First-principles data

When a (100)-oriented surface of NaCd2InS4 (space group I-42m) (15.1 Å film) is calculated with MS1, the ionization energy is 6.00 eV.
When a neutral Mn monovacancy in MnNi5P (space group P4/mmm) (28-atom cell, from the pure elements) is calculated with DFT-PBEsol, the formation energy is 2.41 eV.
When a (110)-oriented surface of HgSb2 (space group I41/amd) (8.2 Å film) is calculated with HSE12s, the electron affinity is 3.74 eV.
We ran DFT-r2SCAN on Zn2Cd3STe4 (space group Cm) and found that its volume is 30.2 Å³ per atom.
When a 2D form of InBi2Te4 (space group R-3m) (2 layers) is calculated with SCAN+rVV10, the density of states within about 0.2 eV of the Fermi level is 0.456 states/eV per atom.
We ran DFT-r2SCAN on a neutral Pd vacancy in RbPdCuF5 (space group Imma) (32-atom cell) and found that its mean outward shift of the defect site's first shell of neighbours is 0.176 Å and its largest shift of a host atom is 1.065 Å.
We ran DFT-PBEsol on LaNi4Si (space group Cmmm) and found that its density of states within about 0.4 eV of the Fermi level is 0.612 states/eV per atom.
When a (010)-oriented surface of Mo2SiGe3 (space group Cm) (9.8 Å film) is calculated with DFT-PBEsol, the density of states within about 0.2 eV of the Fermi level is 0.558 states/eV per atom.
When Hg incorporated on the Cd sublattice in stannite-type Cu2CdSiTe4 (1 in 4) is calculated with DFT-r2SCAN, the lattice constant a is 6.152 Å, the lattice constant c is 11.84 Å, the mean distance from the doped site to its 4 nearest neighbours is 2.850 Å and the change in volume per atom is 0.017 %.
When SnC (space group C2/m) is calculated with SG4 (remark: doubtful: it includes the strain energy of another functional's geometry), the formation energy is 0.71 eV per atom.
When a neutral Ga-on-Sb antisite defect in RbGaSbH (space group P3m1) (36-atom cell) is calculated with DFT-r2SCAN, the mean outward shift of the defect site's first shell of neighbours is -0.101 Å and the largest shift of a host atom is 0.134 Å.
When Ca incorporated on the Ga sublattice in Ga2S2Te (space group I41md) (25% Ca) is calculated with B3LYP, the theoretical gap between filled and empty levels is 1.375 eV, the net spin moment of the cell is 1 μB and the largest spin moment on one atom is 0.375 μB.
We ran HSEsol on a (11-20)-oriented surface of TiVC2 (space group P63/mmc) (6.0 Å film) and found that its theoretical band gap is 0.00 eV.
We ran HSE12s on YTiPd6 (space group Pmm2) and found that its theoretical band gap is 0.00 eV.
When the (110) surface of Ta3MnRu2 (space group P4/mmm) (6.4 Å film) is calculated with DFT-r2SCAN, the mean distance to the nearest neighbour is 2.617 Å, the distance between the film's outermost nuclei is 4.562 Å and the shortest distance between two atoms is 2.506 Å.
When In5N3As2 (space group R-3m) is calculated with PET-OMat-S (machine-learned potential), the elastic constant C44 is 48.15 GPa, the Poisson's ratio (Hill average) is 0.344, the longitudinal speed of sound in a polycrystal is 4.350 km/s, the transverse speed of sound in a polycrystal is 2.121 km/s and the elastic Debye temperature is 275.6 K.
When Ca2Pt2SiGe (space group P21) is calculated with DFT-r2SCAN, the mean distance from Si to its 3 nearest neighbours is 2.295 Å and the mean distance from Ge to its 3 nearest neighbours is 2.393 Å.
When Co substituting for Fe in Zr3Fe (space group P4/mmm) (1 in 8) is calculated with DFT-PBEsol, the lattice constant a is 3.192 Å, the lattice constant c is 7.332 Å, the mean distance from the doped site to its 8 nearest neighbours is 2.735 Å and the change in volume per atom is 0.117 %.
When a (100)-oriented surface of BaIr2As2 (space group I4/mmm) (8.1 Å film) is calculated with HSEsol, the theoretical band gap is 0.00 eV.
We ran PBEsol+D3(BJ) on a (11-20)-oriented surface of LiCaGaF6 (space group P312) (7.6 Å film) and found that its theoretical smallest direct gap is 5.361 eV.
When BeZn3Te3S (space group R3m) is calculated with DFT-PBEsol, the bulk modulus is 58 GPa.
We ran MACE-MPA-0 (machine-learned potential) on a (110)-oriented surface of HfZrMoZn (space group P4mm) (7.1 Å film) and found that its surface energy is 1.82 J/m².
When Hf substituting for Y (site 3 of 3) in Mg4Y5Ag (space group P4/mmm) (1 in 20) is calculated with optB88-vdW, the density of states within about 0.4 eV of the Fermi level is 1.056 states/eV per atom.
We ran DFT (LDA) on a neutral Mg monovacancy (site 5 of 5) in Mg12InSn3 (space group P4/mmm) (32-atom cell, from the pure elements) (remark: doubtful: it includes the strain energy of another functional's geometry) and found that its formation energy is 0.74 eV.